Computed values

| Formula | Case | Functional | Average AIM (Bader) charge of La [e] | Average AIM (Bader) charge of Zr [e] | Average AIM (Bader) charge of O [e] |
|---|---|---|---|---|---|
| lanthanum-doped ZrO₂, antipolar orthorhombic phase (Pbca), 12.5% of cation sites doped, 3.12% of oxygen sites vacant as compensation | clamped to the polar phase's (111) plane at -2% biaxial strain, in its own lowest orientation, one quasi-random Zr28La4O62 cell | r2SCAN+rVV10 | 2.15 | 2.67 | -1.35 |